Computed values

formula, space group, system, functional, remark, result, measured
Zr3O, No. 193, -, r²SCAN, -, shear modulus G 36 GPa; elastic modulus 99 GPa, -
TiIn2ZnO6, No. 146, -, HSE, -, computed energy gap 4.17 eV, -
AlIn4N5, No. 4, -, r²SCAN, -, shear modulus G 68 GPa; elastic modulus 179 GPa, -
MgLi6Te4(1 0 0) surface, No. 137, -, r²SCAN, -, E_surf 0.36 J m-2, -
IrRe4N, No. 187, -, r²SCAN, -, heat of formation -0.15 eV per atom, -
Ta2Nb3C4, C2/m, -, r²SCAN, -, shear modulus G 169 GPa; elastic modulus 417 GPa, -
Al2Co3Fe, No. 164, -, r²SCAN, -, atomic volume 11.3 Å3/atom, -
PbUO4, Pbcm, -, HSE06+D3, -, magnetization M 0.00 μB/atom, -
FeMgO2, No. 59, -, r²SCAN+U, -, B_0 173 GPa, -
Zr30NiIn4CBi18, No. 157, -, r²SCAN, -, ρ_calc 9.54 g/cm3; signed distance to the hull of all other phases (positive above) 15 meV per atom; cohesive energy (E_coh) 4.82 eV per atom; electronic DOS g(E_F) 0.37 per eV per atom, -
Sc2Ge3Br12, No. 6, -, r²SCAN+rVV10, -, magnetization M 0.00 μB/atom, -
TaSrO3(0 0 1) surface, No. 62, -, r²SCAN, -, E_surf 1.31 J m-2, -
Zn2SbN3, No. 44, -, r²SCAN+rVV10, -, heat of formation -0.01 eV per atom, -
MgFe5O9, P21/c, -, r²SCAN+U, -, ρ_calc 4.91 g/cm3; signed distance to the hull of all other phases (positive above) 47 meV per atom, -
IrYB2(1 1 1) surface, No. 38, -, r²SCAN, -, E_surf 1.18 J m-2, -
wurtzite InN, P63mc, -, r²SCAN+rVV10, -, ρ_calc 6.92 g/cm3; signed distance to the hull of all other phases (positive above) -128 meV per atom; cohesive energy (E_coh) 3.87 eV per atom, "density 6.88 g/cm³ (wurtzite, 300 K), cohesive energy 3.99 eV per atom (wurtzite)"
BaLuGaO2S2, Pnma, -, r²SCAN+rVV10, -, atomic volume 20.5 Å3/atom, -
Ca4Li4Sb3As, No. 31, -, r²SCAN+rVV10, -, ρ_calc 3.74 g/cm3; signed distance to the hull of all other phases (positive above) 13 meV per atom; cohesive energy (E_coh) 3.36 eV per atom, -
GaZn2Co5Si2, No. 99, -, r²SCAN, -, computed energy gap 0.00 eV, -
Mo2RePt3, Pmma, -, GGA-PBEsol, -, shear modulus G 153 GPa; elastic modulus 396 GPa, -
Ni7Er3B2, No. 194, interstitial hydrogen, r²SCAN, 4f moments left out, binding energy of a single interstitial H atom 0.02 eV; relaxation volume Ω_rel of an interstitial hydrogen atom 3.8 Å3; total magnetic moment of the cell with one extra H atom relative to the pristine cell 0.00 μ_B, -
VW6MnZn8Al16, P2/m, -, r²SCAN+rVV10, -, heat of formation -0.15 eV per atom, -
NiRaC2, No. 129, -, r²SCAN+rVV10, -, shear modulus G 22 GPa; elastic modulus 58 GPa, -
NbTaHfC3, No. 44, -, GGA-PBEsol, -, B_0 305 GPa, -
Ni3Ag2O6, No. 12, -, r²SCAN+U, -, heat of formation -0.73 eV per atom, -
CuSiB6, No. 64, -, HSE, -, atomic volume 8.9 Å3/atom, -
Sc2AsP, P4/nmm, (110) surface, r²SCAN, -, work function φ 4.32 eV, -
IrOsVMg, No. 51, -, "RPA on RPBE's orbitals, for r²SCAN's lowest face", -, RPA surface energy 1.95 J m-2, -
SnCdI4, No. 164, -, r²SCAN+rVV10, -, ρ_calc 5.37 g/cm3; signed distance to the hull of all other phases (positive above) 7 meV per atom; cohesive energy (E_coh) 2.38 eV per atom, -
AgLa3O6, No. 10, -, r²SCAN, -, atomic volume 15.5 Å3/atom, -
EuZr6WO16, P1, -, PBE0, the magnetic order is undecided, magnetization M 0.29 μB/atom, -
MoB4(20-21) surface, No. 194, -, r²SCAN+rVV10, -, E_surf 3.24 J m-2, -